DFT results

TaNb2B2 (tantalum niobium boride) (space group P4/mbm) | r²SCAN | density: 10.18 g/cm³ | energy above competing phases: -4 meV/atom | cohesive energy: 7.37 eV/atom | states at Fermi level: 0.26 per eV per atom
Tl3Al5As8 (thallium aluminum arsenide) (space group P-4) | r2SCAN+rVV10 | bulk modulus: 66 GPa
LaS (space group P63/mmc) | DFT-LDA | reflectance at 58.4 nm by TDDFT: 6.5 % | reflectance at 30.4 nm by TDDFT: 0.95 % | depth of absorption at 58.4 nm by TDDFT: 9.4 nm | depth of absorption at 30.4 nm by TDDFT: 42.6 nm
ClF8As (space group C2/c) | HSE | computed least direct gap: 5.77 eV
La4YCu intermetallic (space group Cmcm) | r²SCAN | density: 5.98 g/cm³ | cohesive energy: 4.01 eV/atom | states at Fermi level: 0.955 per eV per atom
KP3 (potassium phosphide) (space group P1), spin-restricted | r²SCAN | density: 1.89 g/cm³ | cohesive energy: 3.18 eV/atom
MgFeScO4 (magnesium iron scandium oxide) (space group P4122) | r2SCAN+U | volume: 11.1 Å³ per atom
Cu2Ta3NbO11 (copper tantalum niobium oxide) (space group P21) | r2SCAN+U | computed band gap: 1.78 eV
B4P4H16F4 (space group P21/m) | r2SCAN+rVV10 | shear modulus: 4 GPa | Young's modulus: 11 GPa
AuPtSc2SiSb (space group R3m) | r²SCAN | density: 8.54 g/cm³ | energy above competing phases: 40 meV/atom | cohesive energy: 5.08 eV/atom
HgInGaTe4 (mercury indium gallium telluride) (space group P212121) | HSE06 with spin-orbit coupling | computed band gap: 0.95 eV
AuS (space group C2/m), temperature: 300, mass of: S, mass: 79.0 | Boltzmann equation in r2SCAN+rVV10, with S's mass set to 79 | mean lattice thermal conductivity at 300 K by the Boltzmann equation in r2SCAN, with one element's mass changed: 10.95 W/(m K) | lattice thermal conductivity in its best direction at 300 K by the Boltzmann equation in r2SCAN, with one element's mass changed: 22.36 W/(m K) | lattice thermal conductivity in its worst direction at 300 K by the Boltzmann equation in r2SCAN, with one element's mass changed: 1.82 W/(m K) | ratio of the best direction's lattice thermal conductivity to the worst's at 300 K by the Boltzmann equation in r2SCAN, with one element's mass changed: 12.28 | mean lattice thermal conductivity with one isotope of each element at 300 K by the Boltzmann equation in r2SCAN, with one element's mass changed: 11.01 W/(m K) | mean width of the phonons, as a share of their frequency, at 300 K by the Boltzmann equation in r2SCAN, with one element's mass changed: 0.55 %
Li3Sr2InO4 (space group R3m), gap: G0W0 | the Bethe-Salpeter equation (on r2SCAN's bands, from G0W0's gap), with any spin-orbit correction | photon energy of the first bright exciton, with its try's spin-orbit shift: 2.37 eV
Ti2Nb2W2Zn intermetallic (space group R-3m) | a learned potential, on a structure that the potential relaxed and DFT didn't | volume by a learned potential, on a structure that it relaxed and DFT didn't: 16.36 Å³ per atom | formation energy by a learned potential, on a structure that it relaxed and DFT didn't: -0.002 eV per atom | energy above rivals by a learned potential, on a structure that it relaxed and DFT didn't: 98 meV per atom
LiIr2Al4 intermetallic (space group R-3m) | r2SCAN, from the optical spectrum | plasma energy of the free electrons: 5.82 eV
LuZnF5 (lutetium zinc fluoride) (space group C2/c) | PBE0 | net magnetic moment: 0.00 μB per atom